Computed values

## (110)Si/SiO2 structure, Si vacancy (charge +1; spin moment 1 μB; 1.0 Å into the Si from the interface; nearest its centre are O at 1.6 Å, O at 1.7 Å and Si at 1.8 Å) in a stack
PBEsol on HSE06 geometries results
remark: atoms' shifts narrowly missed their lab check; one small model of the interface; atoms move off their sites
initial-state shift in the 2p binding energy of one silicon atom caused by the defect centered 3.9 Å away: 0.24 eV
initial-state shift in the 2p binding energy of one silicon atom caused by the defect centered 4.0 Å away: 0.12 eV
initial-state contribution to the defect-induced O 1s binding-energy shift ΔEB of an individual atom 4.1 Å from the defect center (algebraically lower of 2 distinct shifts at that distance): 0.24 eV
initial-state O 1s BE shift due to the defect for the atom with the higher of 2 distinct values 4.1 Å from its center: 0.30 eV